DFT results

Crystal & Space group & Case & Functional & Surface energy σ [J/m²] \\
\hline
tetragonal MnFe$_{8}$ & I4/mmm, tetragonal & (210) surface plane & r²SCAN & 2.5 \\
cubic HfZn & Pm$\bar{3}$m, cubic & (221) surface plane & r²SCAN & 2.1 \\
monoclinic Ba$_{2}$SrIrO$_{6}$ & C2/m, monoclinic & (11$\bar{1}$) surface plane & r²SCAN & 1.0 \\
rhombohedral Cd$_{3}$AsI$_{3}$ & R3m, rhombohedral & (21$\bar{3}$1) surface plane & r²SCAN & 0.2 \\
hexagonal Nd$_{3}$Tb$_{3}$CrSbTe & P$\bar{6}$, hexagonal & (12$\bar{3}$0) surface plane & PBEsol & 0.9 \\
orthorhombic V$_{2}$Os$_{2}$H$_{3}$ & Pbam, orthorhombic & (121) surface plane & r²SCAN & 2.1 \\
tetragonal WTc$_{2}$O$_{7}$ & I$\bar{4}$m2, tetragonal & (100) surface plane & r²SCAN & 0.8 \\
rhombohedral In$_{3}$SnGeBiAs$_{2}$ & R3m, rhombohedral & (11$\bar{2}$3) surface plane & r²SCAN & 0.5 \\